Calculated properties

compound, space group, case, method, remark, result
HfSiO4, I41/amd, (100) surface, DFT (r2SCAN), "on (100), O next to Hf, H to O", activation energy for H2O* dissociation (this run's DFT functional) 0.34 eV; H2O dissociation TS energy (functional used in this trial) -0.77 eV
MnPdO4, "P2_1/c, No. 14", (1 1 -1) face, DFT (r2SCAN), "on (11−1), O nearest to Pd, H to O", activation energy for H2O* dissociation (this run's DFT functional) 0.01 eV
BaZn2O3, "Immm, No. 71", (0 1 1) face, DFT (r2SCAN), "on (011), O next to Ba, H to Ba and O", activation energy for H2O* dissociation (this run's DFT functional) 0.01 eV; H2O dissociation TS energy (functional used in this trial) -1.01 eV